{"compound": "amorphous form of Ga2O3", "system": "O atom (bonded to 3 Ga; 3.73 Å from the defect) at interstitial H (charge +1; as a hydroxyl; nearest metals Ga at 2.4 Å, Ga at 2.4 Å, Ga at 2.7 Å, Ga at 2.7 Å and Ga at 2.7 Å)", "method": "LAK on r2SCAN geometries", "remark": "such values missed their lab check; a learned potential made the glass", "quadrupole coupling C_Q of ¹⁷O [MHz]": 4.82}
{"compound": "pair of neutral Be and Sc atoms in vacuum", "system": "lowest potential curve found, separated-atom asymptote set to zero", "method": "scalar-relativistic LDA", "remark": "not checked against measurements", "interaction energy (1.3 Å apart) [eV]": 5.856, "interaction energy (1.4 Å apart) [eV]": 4.095, "interaction energy (1.5 Å apart) [eV]": 2.838, "interaction energy (1.6 Å apart) [eV]": 1.873, "interaction energy (1.8 Å apart) [eV]": 0.424, "interaction energy (2 Å apart) [eV]": -0.542}